V₂Pd [P4/nmm, #129] (under 2 GPa) was studied in HSE06, where its atomic volume equals 13.5 Å3/atom.
Within r2SCAN, LaGaSi [P-6m2, #187] (remark: doubtful: two programs disagree under PBEsol) is found to have a mean Fermi velocity ⟨v_F⟩ of 4.888 10⁵ m/s, a direction-averaged Drude plasma frequency of 3.022 eV and an in-plane Drude plasma frequency of 3.228 eV.